Calculated properties

| compound | system | theory | remark | result |
|---|---|---|---|---|
| hydroxylated (-111) surface of monoclinic HfO2 with 2.3 terminal OH/nm² and 2.3 bridging OH/nm² | band of the antisymmetric Hf-O stretch of O bonded to three Hf (mixed with the antisymmetric Hf-O stretch of O bonded to two Hf; skeletal bend at Hf bonded to seven O; one mode per cell) at the reacting site after the step O-H* + O-Hf(OH)3* → (O)2Hf(OH)2* + H2O (earlier: HfCl4 binds at O-H and loses Cl as HCl, then H2O replaces the grafted group's Cl with OH, releasing HCl (three times)), 1.3 nm² cell | rev-vdW-DF2 | such values missed their lab check in r2SCAN+rVV10; the product may have lower forms | harmonic frequency 816 cm^-1 |
| (0001)-oriented β-Si3N4 with 6.0 NH2 and 6.0 NH surface species per nm² | band of the symmetric N-H stretch of weakly hydrogen-bonded NH2 bonded to Si (one mode per cell) at the reacting site after the step Ru(chd)(CO)3 → Ru(chd)(CO)2* + CO (chd = 1,3-cyclohexadiene), 1.5 nm² cell | rev-vdW-DF2 | such values missed their lab check in r2SCAN+rVV10; the product may have lower forms | harmonic frequency 3416 cm^-1 |
| trimethylsilylated α-cristobalite SiO2(101) (2.4 OSiMe3/nm², 2.4 OH/nm²) | band of the O-H stretch of OH bonded to Si (2 modes per cell) at the reacting site before the step O-H* + HfCl4 → O-HfCl3* + HCl, 1.6 nm² cell | rev-vdW-DF2 | such values missed their lab check in r2SCAN+rVV10; one of several forms of this termination | intensity-weighted average harmonic wavenumber 3658 cm^-1 |
| H/Si(100)-(2×1) at 1 ML coverage (one H on each dimerized Si) | band of the antisymmetric C-H stretch of CH3 bonded to O (4 modes per cell) at the reacting site after the step Si-H* + SiPh(OMe)3 → Si-SiPh(OMe)2* + MeOH, 1.2 nm² cell | r2SCAN+rVV10 | the product may have lower forms | intensity-weighted average harmonic wavenumber 3066 cm^-1; fundamental frequency in the Morse oscillator model 2932 cm^-1; harmonic freq. (deuterated, H → D) 2273 cm^-1 |
| amorphous InGaZnO4 surface with 6.9 OH groups per nm² | band of the rock of CH2 bonded to C and Zn (mixed with the rock of CH3 bonded to C; one mode per cell) at the reacting site after the step O-H* + ZnEt2 → O-ZnEt* + C2H6, 1.2 nm² cell | rev-vdW-DF2 | such values missed their lab check in r2SCAN+rVV10; one small patch, and a learned potential made the glass; the product may have lower forms | harmonic frequency 621 cm^-1 |